formula  case  method  remark  core-level In 3d binding-energy shift (relative to its element's mean in the defect-free film) [eV]
amorphous InGaZnO4 (cooled at 3 K/ps)  In atom (neighbours O at 2.05, 2.07, 2.08, 2.20 and 2.29 Å; nearest metal Zn at 3.15 Å; 2.67 Å from the defect) at interstitial H (charge +1; as a hydroxyl; nearest metals In at 2.5 Å, In at 2.7 Å, In at 2.7 Å, Zn at 2.7 Å and Ga at 2.7 Å)  LAK ΔSCF on r2SCAN geometries  not checked against measurements; a learned potential made the glass; without the cell's charged background, about 0.2 eV higher per unit of positive charge  0.46